DFT results

According to HSE06 ΔSCF, an O atom (bonded to 2 Si at 1.65 to 1.66 Å and 1 Zr at 2.37 Å; 3.6 Å from the defect's centre; 0.7 Å into the amorphous SiO2 from the interface) at interstitial H (charge +1; 0.9 Å into the amorphous ZrO2 from the interface) in a stack of amorphous SiO₂ capped with amorphous ZrO₂ (remark: atoms' shifts narrowly missed their lab check; one small model of the interface; includes a wider rearrangement of the stack) has a core-level O 1s binding-energy shift (relative to the same atom without the defect) of 0.07 eV.
At the HSE06 ΔSCF on r2SCAN geometries level, an O atom (neighbours In at 2.05 Å (which has 5 O), In at 2.09 Å (6 O), In at 2.29 Å (4 O); 2.26 Å from the defect) at an O vacancy with one H 3.4 Å away (charge -1; as H on metal; the missing O was bonded to 3 In and 1 Zn; the metals nearest to the vacant site are Ga at 1.6 Å, In at 1.7 Å, In at 2.4 Å, Zn at 3.0 Å and In at 3.6 Å) in amorphous In-Ga-Zn-O (In:Ga:Zn = 2:1:1) (remark: not checked against measurements; a learned potential made the glass; metals trap two of the electrons, and in HSE06 such forms are almost never as stable as charge +1; without the cell's charged background, about 0.2 eV higher per unit of positive charge) shows a core-level O 1s binding-energy shift (relative to its element's mean in the defect-free film) of -1.02 eV.
At the HSE06 ΔSCF on r2SCAN geometries level, an O atom (neighbours Ga at 1.97 Å (which has 5 O), In at 2.08 Å (5 O), In at 2.14 Å (5 O), In at 2.33 Å (7 O); 3.69 Å from the defect) at interstitial H (charge -1; as H on metal; nearest metals Ga at 1.8 Å, In at 1.9 Å, In at 3.0 Å, In at 3.6 Å and In at 3.7 Å) in amorphous In-Ga oxide (In:Ga = 1:1) (remark: not checked against measurements; a learned potential made the glass; usually not the lowest form at this charge; includes a lasting rearrangement of the glass; without the cell's charged background, about 0.2 eV higher per unit of positive charge) shows a core-level O 1s binding-energy shift (relative to its element's mean in the defect-free film) of -0.68 eV.
According to PBEsol ΔSCF on HSE06 geometries, an O atom (bonded to 1 H at 0.97 Å and 2 Si at 1.77 to 1.80 Å; bonded to the added H; 0.9 Å into the amorphous SiO2 from the interface at the Si face (0001) of 4H-SiC) at interstitial H (charge +1; 1.4 Å into the amorphous SiO2 from the interface at the Si face (0001) of 4H-SiC) in a stack of nitrided SiO2 on the polar faces of 4H-SiC (remark: atoms' shifts narrowly missed their lab check; one small model of the interface) has a core-level O 1s binding-energy shift (relative to the same atom without the defect) of 3.46 eV, an initial-state part of the O 1s shift (relative to the same atom without the defect) of 3.21 eV and a final-state (screening) part of the O 1s shift (relative to the same atom without the defect) of 0.25 eV.
According to r2SCAN ΔSCF on r2SCAN+rVV10 geometries, an O atom (in C5H7O2; bonded to C, and to Rh of the surface) of the adsorbed product of the step Cu(acac)2 → Cu(acac)* + acac* on clean Rh(111) (coverage 1.01 per nm²) (remark: not checked against measurements; the product may have lower forms) has a core-level O 1s binding-energy shift (relative to O bonded to 2 H in gaseous H2O, after adding the adsorbate-free surface's work function) of -4.56 eV, an initial-state part of the O 1s shift (relative to O bonded to 2 H in gaseous H2O, after adding the adsorbate-free surface's work function) of 0.82 eV and a final-state (screening) part of the O 1s shift (relative to O bonded to 2 H in gaseous H2O, after adding the adsorbate-free surface's work function) of -5.38 eV.
According to HSE06 ΔSCF, an O atom (bonded to 2 Al at 1.82 to 1.88 Å and 1 Ge at 1.86 Å; 2.0 Å from the defect's centre; 1.7 Å into the amorphous Al2O3 from the interface) at a Ge dangling bond (backed by three Ge) with added F (charge 0; 0.1 Å into the amorphous Al2O3 from the interface) in a stack of Al₂O₃-on-germanium system with (001) substrate orientation (remark: atoms' shifts narrowly missed their lab check; one small model of the interface; includes a wider rearrangement of the stack) has a core-level O 1s binding-energy shift (relative to the same atom without the defect) of 1.92 eV.
According to r2SCAN ΔSCF on HSE06 geometries, an O atom (bonded to 2 Si at 1.60 to 1.66 Å with an angle of 157°; 3.1 Å from the defect's centre; 0.7 Å into the amorphous SiO2 from the interface) at a Si dangling bond (backed by two Si and one Ge) (charge -1; 0.3 Å into the Si0.75Ge0.25 from the interface) in a stack of nitrided SiO₂ on Si₀.₇₅Ge₀.₂₅(110) pseudomorphically strained to Si (remark: atoms' shifts narrowly missed their lab check; one small model of the interface) has a core-level O 1s binding-energy shift (relative to the same atom without the defect) of -0.56 eV.
At the r2SCAN ΔSCF level, an O atom (neighbours Ga at 1.85 Å (which has 4 O), In at 2.19 Å (5 O), In at 2.20 Å (6 O), In at 2.39 Å (6 O); 2.52 Å from the defect) at an O vacancy (charge +2; the missing O was bonded to 3 In; nearest metals In at 1.8 Å, In at 2.1 Å, In at 2.5 Å, In at 3.3 Å and Ga at 3.3 Å) in non-crystalline In-Ga oxide of metal composition In:Ga = 2:1 (remark: not checked against measurements; a learned potential made the glass; includes a lasting rearrangement of the glass; without the cell's charged background, about 0.2 eV higher per unit of positive charge) shows a core-level O 1s binding-energy shift (relative to its element's mean in the defect-free film) of 0.62 eV.
At the LAK ΔSCF on r2SCAN geometries level, an O atom (of a hydroxyl; neighbours Zn at 2.01 Å (which has 4 O), Zn at 2.06 Å (4 O), In at 2.17 Å (5 O); H at 0.999 Å; 1.0 Å from the defect) at an O vacancy holding two H (charge +2; as one H on metal and a hydroxyl; the missing O was bonded to 4 Zn; nearest metals Zn at 1.9 Å, Zn at 2.0 Å, Zn at 2.2 Å, Zn at 2.4 Å and Zn at 2.7 Å) in non-crystalline In-Zn oxide of metal composition In:Zn = 1:5 (remark: a learned potential made the glass; without the cell's charged background, about 0.2 eV higher per unit of positive charge) shows a core-level O 1s binding-energy shift (relative to its element's mean in the defect-free film) of 1.64 eV.
At the HSE06 ΔSCF level, an O atom (bonded to 2 Si at 1.65 to 1.66 Å with an angle of 145°; 1.7 Å from the defect's centre; 0.1 Å into the Si from the Si/SiO2 interface at the channel's upper face) at a Si dangling bond (backed by two Si and one O) (charge 0; spin moment 1 μB; 0.6 Å into the Si from the Si/SiO2 interface at the channel's upper face) in a stack of HfO₂/SiO₂/Si(001) (remark: atoms' shifts narrowly missed their lab check; one small model of the interface; the mean of any spin-split line) shows a core-level O 1s binding-energy shift (relative to the same atom without the defect) of -0.12 eV.
According to HSE06 ΔSCF on HSE06+D3(BJ) geometries, an O atom (bonded to 3 Hf at 1.99 to 2.08 Å; 4.4 Å from the defect's centre; 4.1 Å into the amorphous HfO2 from the other interface) at an O vacancy (charge 0; 6.2 Å into the amorphous HfO2 from the interface) in a stack of amorphous HfO2 on monolayer WS2 (remark: atoms' shifts narrowly missed their lab check; one small model of the interface) has a core-level O 1s binding-energy shift (relative to the same atom without the defect) of -0.04 eV.
At the HSE06 ΔSCF on r2SCAN geometries level, an O atom (neighbours In at 2.05 Å (which has 5 O), In at 2.13 Å (4 O), In at 2.19 Å (5 O); 3.24 Å from the defect) at an O vacancy (charge 0; the missing O was bonded to 3 In and 1 Zn; nearest metals In at 2.0 Å, In at 2.1 Å, In at 2.5 Å, Zn at 2.8 Å and In at 3.0 Å) in non-crystalline In-Zn oxide of metal composition In:Zn = 2:1 (remark: not checked against measurements; a learned potential made the glass; it may ionize in a larger cell) shows a core-level O 1s binding-energy shift (relative to its element's mean in the defect-free film) of -0.54 eV.
According to HSE06 ΔSCF on r2SCAN geometries, an O atom (of a hydroxyl; neighbours In at 2.14 Å (which has 4 O), In at 2.20 Å (5 O), In at 2.58 Å (6 O); H at 1.002 Å; 1.0 Å from the defect) at an O vacancy holding two H (charge +2; as one H on metal and a hydroxyl; the missing O was bonded to 3 In; nearest metals In at 1.9 Å, In at 2.2 Å, In at 2.7 Å, In at 3.1 Å and In at 3.3 Å) in non-crystalline In-Zn oxide of metal composition In:Zn = 5:1 (remark: a learned potential made the glass; without the cell's charged background, about 0.2 eV higher per unit of positive charge) has a core-level O 1s binding-energy shift (relative to its element's mean in the defect-free film) of 1.32 eV.
At the PBEsol ΔSCF on r2SCAN geometries level, La on Al's site next to Zr on Al's site in alpha-Al2O3 (R-3c) (charge +1, atom: O with 3 Al at 1.85 to 2.02 Å and 1 Zr at 2.01 Å, 2.0 Å from the defect) (remark: such values missed their lab check) shows a core-level O 1s binding-energy shift (relative to the perfect crystal) of 0.39 eV.
At the HSE06 ΔSCF on r2SCAN geometries level, an O atom (neighbours Ga at 1.87 Å (which has 4 O), Zn at 1.89 Å (3 O), Zn at 1.92 Å (3 O); 2.69 Å from the defect) at an O vacancy holding one H (charge +1; as H on metal; the missing O was bonded to 1 Ga and 2 Zn; nearest metals Ga at 1.8 Å, Zn at 1.9 Å, Zn at 2.4 Å, Zn at 3.3 Å and Zn at 3.4 Å) in non-crystalline Ga-Zn oxide of metal composition Ga:Zn = 1:2 (remark: not checked against measurements; a learned potential made the glass; without the cell's charged background, about 0.2 eV higher per unit of positive charge) shows a core-level O 1s binding-energy shift (relative to its element's mean in the defect-free film) of 0.14 eV.
At the HSE06 ΔSCF level, an O atom (bonded to 3 Al at 1.77 to 1.82 Å; 2.3 Å from the defect's centre; 2.8 Å into the amorphous Al2O3 from the interface) at an O vacancy (charge +1; spin moment 1 μB; 4.4 Å into the amorphous Al2O3 from the interface) in a stack of a-Al₂O₃/β-Ga₂O₃(-201) (remark: atoms' shifts narrowly missed their lab check; one small model of the interface; the glass has partly ordered; the mean of any spin-split line) shows a core-level O 1s binding-energy shift (relative to the same atom without the defect) of 0.91 eV.